DFT results

Compound & Space group & Case & Theory & Remark & Result \\
\hline
α-aluminium oxide & R-3c, No. 167 & Ir interstitial, total magnetic moment 1 μB for q = +2 and 0 μB for q = +1 & r2SCAN meta-GGA & such energies were too low in their lab check & vertical optical emission energy, conduction band to defect, charge +2 before capture 1.47 eV; E_opt (vertical), electron photoionization to the conduction band from charge +1 5.26 eV; vertical luminescence energy for valence-band hole capture, initial defect charge +1 1.89 eV; vertical optical ionization energy, hole to the valence band, initial charge state +2 5.68 eV \\
gas-phase dissociative ionization e⁻ + In(C5Me5)Me → InMe + C5Me5⁺ + 2 e⁻ & - & - & B2GP-PLYP-D3(BJ)//ωB97X-D3(BJ) & not checked against measurements & thermodynamic energy threshold E_thr at 0 K 7.83 eV \\
neutral Br atom interacting with a neutral Au atom in vacuum & - & putative electronic ground state & scalar-relativistic r2SCAN & - & energy of the second-lowest electron configuration found relative to the lowest at r = 0.35 Å 0.38 eV; energy of the second-lowest electron configuration found relative to the lowest at r = 0.4 Å 0.66 eV; energy of the second-lowest electron configuration found relative to the lowest at r = 0.45 Å 0.38 eV; energy of the second-lowest electron configuration found relative to the lowest at r = 0.6 Å 0.31 eV; energy of the second-lowest electron configuration found relative to the lowest at r = 0.7 Å 0.47 eV \\
Ni single atom on defective free-standing 1H-WS2 monolayer with one missing W atom & - & at its final position after adsorption & r2SCAN+rVV10 & this method missed its lab check & distance from the sheet's mid-plane 0.21 Å \\
InMe3 adsorbed on GaN(0001), with NH2 on three in four of the top Ga atoms and NH3 on the rest & - & intact molecule, surface coverage 0.95 nm^-2 & ωB97M-V//r2SCAN+rVV10 & not checked against measurements; the slab has an unscreened polarization field & ΔE_ads (negative means binding) -0.89 eV \\
amorphous ternary oxide containing indium and zinc in a mole ratio of 1 to 3 & - & Zn atom (bonded to 4 O; 3.68 Å from the defect) at interstitial H (charge -1; as a hydroxyl; nearest metals In at 2.4 Å, Zn at 2.5 Å, Zn at 2.6 Å, Zn at 2.8 Å and Zn at 2.9 Å) & LAK on r2SCAN geometries & such values missed their lab check; a learned potential made the glass; it may ionize in a larger cell; metals trap two of the electrons, and in HSE06 such forms are almost never as stable as charge +1; includes a lasting rearrangement of the glass & C_Q(⁶⁷Zn) 15.7 MHz \\
gaseous SiHF2 & - & name: difluorosilyl radical & ωB97M-V without VV10//ωB97X-D3(BJ) & - & net dipole moment 1.44 D \\
gaseous SiH2(NEt2)⁻ & - & singlet, anion of: (diethylamido)dihydridosilicon & ωB97X-D3(BJ) & - & Si Hirshfeld charge -0.24 e; q_min (Hirshfeld, one terminal H on central Si) -0.17 e; maximum Hirshfeld charge among terminal H ligands on the Si center -0.15 e; total Hirshfeld charge of the N(C2H5)2 fragment -0.44 e \\
La3Pt4 & R-3 & r2SCAN structure & HSE06 + Boltzmann transport with a constant mean free path & the same calculation in r2SCAN missed its lab check; the mean Hall coefficient's sign depends on the scattering that is assumed & ordinary Hall coefficient R0 at 295 K in a weak field parallel to a (negative for electron-like carriers) -4.04 ×10⁻¹⁰ m³/C; ordinary Hall coefficient R0 in the low-field limit (T = 295 K, H ∥ c, negative for electrons) 4.98 ×10⁻¹⁰ m³/C; low-field ordinary Hall constant at 295 K, averaged over field directions (positive if hole-like) -1.03 ×10⁻¹⁰ m³/C \\
2H-WSe2 (P63/mmc) with Ta on 3.12% of the W sites (5.0×10²⁰ cm⁻³) & - & bulk layered crystal, periodic array of neutral dopants, at the undoped r2SCAN+rVV10 lattice, no spin-orbit coupling & TASK on r2SCAN+rVV10 geometries & the same calculation in HSE06 missed its lab check & optical effective mass along c of the undoped host in the rigid-band approximation at the same hole concentration 1.17 m0; Drude optical mass transverse to c for the rigid valence bands of the undoped host with the same number of holes 0.732 m0 \\
gas-phase reaction [Mo(NH2)4]2 → 2 Mo(NH2)4 & - & - & a collision-limit estimate on PBE0-D3(BJ) & not checked against measurements; the functionals disagree widely & upper bound on log10(k∞/s⁻¹) at 200 °C -3.8; upper bound on log10(k∞/s⁻¹) at 300 °C 0.4; upper bound on log10(k∞/s⁻¹) at 400 °C 3.3 \\
reactant complex for Al(CH3)3 + SiH3NHSiH3 → Al(N(SiH3)2)(CH3)2 + CH4 in the gas phase & - & singlet; second reactant: a molecular model of an imide bridge; surface modeled: silicon nitride & PBE0-D3(BJ)//ωB97X-D3(BJ) & not checked against measurements & relative enthalpy at 298 K (vs. separated reactants) -71.5 kJ/mol \\
(10-10) LaCl3 surface & - & reaction La* + CO(g) → La(CO)* at a top La atom (originally bonded to 8 Cl), lateral cell area of 1.96 nm² & ωB97M-V//r2SCAN+rVV10 & not checked against measurements & reaction energy of ligand uptake -0.49 eV \\
aminated m-HfO2(001) with 3.8 bridging NH2/nm² and 3.8 bridging OH/nm² & - & surface N atom (bonded to H and 2 Hf, and to Hf of the adsorbate; 0.1 Å below the adsorbate-free surface's top heavy atom) beside the adsorbed product of the step N-H* + HfCl4 → N-HfCl3* + HCl, adsorbed at an areal density of 0.95/nm² & r2SCAN ΔSCF on r2SCAN+rVV10 geometries & its lab check passed, but had no case like this; the surface is metastable, as it has a lower form; the product may have lower forms & N 1s core-level binding energy (CLBE, from the surface's pre-adsorption vacuum level, aligned to one measured peak) 400.87 eV \\
pristine Co(0001) & - & reaction CoCp2 → C10H9Co* + H* (by C-H scission; CoCp2 = bis(cyclopentadienyl)cobalt), lateral cell area: 0.84 nm² & r2SCAN+rVV10 & - & Bader partial charge on the reacting Co atom in the transition-state structure 0.02 e; Bader partial charge on the reacting C atom in the transition-state structure -0.22 e; Bader partial charge on the reacting H atom in the transition-state structure -0.04 e \\
the aqueous cleavage of the Si-O bond of Si(CH3)3-OSiH3 (a cluster model of a low-k organosilicate) by HF2⁻ & - & 3 further explicit waters, etchant at 1 mol/L, associative path & PBE0-D3(BJ)/SMD//B3LYP-D4 & this method missed its lab check; the change with temperature is unreliable & per-bond log10 TST rate (rate in s⁻¹) for 1 M etchant at T = 80 °C -2.3 \\
gas-phase dissociative electron attachment e⁻ + Ti(C5Me5) → Ti⁻ + C5Me5 & - & - & B2GP-PLYP-D3(BJ)//ωB97X-D3(BJ) & not checked against measurements; a ground state's spin is unsure & thermodynamic energy threshold E_thr at 0 K 3.43 eV \\
Si–N bond scission by H3PO4 in water for the SiH(NH2)2–NHSiH3 cluster model of H-rich SiN_x or polysilazane & - & 3 additional explicit H₂O, etchant at 1 mol L⁻¹, associative reaction path & ωB97M-V/SMD//B3LYP-D4 & this method missed its lab check & reactant complex (RC) electronic energy relative to infinitely separated reactants -74.8 kJ/mol; electronic energy of TS1 (Si–O bond formation) relative to the isolated reactants -78.8 kJ/mol; electronic energy of INT1 (adduct) relative to the isolated reactants -110.8 kJ/mol; electronic energy of TS2 (2 H transfers) relative to the separated reactants -88.0 kJ/mol; electronic energy change on forming the second intermediate (an adduct) from the isolated reactants -151.1 kJ/mol; electronic energy of the third transition state relative to the separated reactants (Si-O forms and H transfer) -115.8 kJ/mol \\
gaseous NbF4(NMe2) & - & - & PBE0-D3(BJ) & - & magnitude of the dipole moment 4.60 D; E_HOMO -8.07 eV; calculated H-L gap 5.53 eV; zero point energy 238.7 kJ/mol; standard-state entropy at 298 K 434 J/(mol K); harmonic frequency of the mode with the highest IR intensity 667 cm⁻¹ \\
H2O + SiCl(OH)(OSiH3)2 reaction yielding HCl + Si(OH)2(OSiH3)2 in water & - & 1 mol dm⁻³ in pure water, undissociated forms, no explicit solvent & r2SCAN-D4/SMD//B3LYP-D4 & checked against only a few measurements & ΔG_rxn at 25 °C -13.4 kJ/mol \\
gaseous Co(acac)3⁻ & - & quartet, anion of: tris(acetylacetonato)cobalt & ωB97X-D3(BJ) & - & zero-point energy 9.176 eV \\
amorphous In-Ga-Zn oxide (In:Ga:Zn = 4:1:1) & - & O atom (bonded to 2 In and 2 Zn; 3.13 Å from the defect) at an O vacancy (charge +2; the missing O was bonded to 3 In and 1 Zn; nearest metals In at 2.4 Å, In at 2.4 Å, In at 2.5 Å, Zn at 2.5 Å and Zn at 3.2 Å) & r2SCAN meta-GGA & such values missed their lab check; a learned potential made the glass & oxygen-17 quadrupolar coupling C_Q 2.63 MHz; asymmetry parameter of the nuclear quadrupole interaction 0.79 \\
gas-phase dissociative ionization e⁻ + FeCpH → FeH + Cp⁺ + 2 e⁻ & - & - & PBE0-D3(BJ)//ωB97X-D3(BJ) & not checked against measurements & thermodynamic energy threshold E_thr at 0 K 11.93 eV \\
isolated Al adatom at an Si-alloyed B-type step edge on Al(111) (Si in alternate edge sites) & - & - & transition-state theory on RPBE with r2SCAN+rVV10's prefactor & the same calculation in r2SCAN+rVV10 missed its lab check on barriers; a lower route may have been missed; the added element's arrangement is assumed; only a scale, as the barrier is under 3 kT & terrace hopping rate per path at 250 °C 4.4e+11 s⁻¹; terrace hopping rate per path at 400 °C 7.3e+11 s⁻¹ \\
cubic Al2Ca & Fd-3m, No. 227 & off-center substitutional C at the Al site & RPBE & not checked against measurements & relative formation energy of C (most stable site = 0) under extreme Al-rich conditions, at which a native defect forms at no energy cost 1.67 eV; relative formation energy of C (most stable site = 0) under extreme Ca-rich conditions, at which a native defect forms at no energy cost 0.69 eV; formation energy relative to the most stable C site, at the midpoint of the chemical potential range 1.18 eV \\
indium- and niobium-codoped HfO2, space group Pbcn (No. 60), cation-site fractions 12.5% In and 12.5% Nb & - & cell and ions relaxed to zero stress, single Hf24In4Nb4O64 SQS cell & r2SCAN meta-GGA & not checked against measurements & energy relative to the polar o-phase (Pca2_1) -15.3 meV per formula unit \\
regular Hf-O bonding site near the all-amorphous interface of HfO2 on In3GaZn2O8 & - & 0.8 Å into the amorphous HfO2 from interface 1, total charge 0, reaction: Hf-O + H2 → Hf-H + H-O & HSE06 + transition-state theory with a kT/h prefactor & one path at one site in one model; not checked against measurements & common logarithm of the forward rate coefficient in s⁻¹, with zero-point correction, at 125 °C 7.1; common logarithm of the forward rate coefficient in s⁻¹, with zero-point correction, at 400 °C 9.7; log10 of the ZPE-corrected reverse rate constant in s⁻¹ at 125 °C 8.3; log10 of the ZPE-corrected reverse rate constant in s⁻¹ at 400 °C 10.4 \\
monoclinic hafnium zirconate & Pc, No. 7 & Ti dopant on a Hf site, polar orthorhombic phase, Hf and Zr in alternate (001) planes, charge +1, spin 1/2, about C1 symmetry, nucleus: Hf with 7 O at 2.02 to 2.52 Å, 4.66 Å from the atom with the most spin & r2SCAN on HSE06 geometries & hardly checked against measurements for such a metal; a lower, rearranged state exists; the isotropic part lacks core polarization & A_iso(¹⁷⁷Hf) -2.91 MHz; axial part (A∥ − A_iso)/2 of the ¹⁷⁷Hf hyperfine tensor 0.98 MHz \\
silanol-terminated SiO2(101) in the α-cristobalite structure, αOH = 4.9 OH/nm² (single silanols only) & - & reaction O-SiMe2(NMe2)* + N2O → O-SiMe(NMe2)(OMe)* + N2 (oxidant's insertion; following O-H* + SiMe2(NMe2)2 → O-SiMe2(NMe2)* + HNMe2; the grafted Si is bonded to one O of the surface), 1.63 nm² slab cell & ωB97M-V//r2SCAN+rVV10 with a CCSD(T) cluster correction & not checked against measurements & ΔE‡ (from the adsorbed state) 2.76 eV; apparent barrier referenced to separated reactants 2.47 eV; backward barrier from the adsorbed products 6.19 eV; energetic span δE, max(Ej − Ei) with state j after state i, desorption included 2.76 eV \\
clean TiN(100) & - & Si atom (in C3H9Si; bonded to 3 C, and to N of the surface) of reacted SiMe3Cl (split into C3H9Si (on N and Ti) and Cl (on Ti)), adsorbed at an areal density of 0.86/nm² & PBEsol ΔSCF on r2SCAN+rVV10 geometries & its lab check passed, but had no case like this; other products may be lower & Si 2p3/2 binding energy (referenced to the Fermi level, calibrated to one measured line) 101.45 eV \\
gas-phase reaction AlH(N(CH3)2)2 → AlH2(N(CH3)2) + CH3NCH2 & - & - & optB88-vdW//PBE0-D3(BJ) & the same calculation in ωB97M-V missed its lab check on main-group barriers & one-step enthalpy of activation, 298 K 157.3 kJ/mol \\
reaction WO(Cp)* → W(Cp)* + O* on W(110) & - & - & r2SCAN+rVV10//rev-vdW-DF2 & this method puts whole depositions too far uphill & reaction energy with each species adsorbed separately -0.24 eV \\